formula & system & theory & weight of Ca-centered 4s orbitals in the vertical-ionization hole orbital [%] & hole-orbital weight outside the occupied free-atom shells (vertical ionization) [%] & hole-orbital RMS radius (vertical ionisation) [Å] \\
\hline
gaseous CaBr & name: calcium monobromide & ωB97M-V//ωB97X-D3(BJ) & 84 & 10 & 2.2 \\
gaseous Ca(O2CH) & name: (formato)calcium & ωB97M-V//ωB97X-D3(BJ) & 83 & 12 & 2.2 \\